When RuNiP (F-43m, cubic) is calculated with LDA, the volume is 12.4 Å³/atom.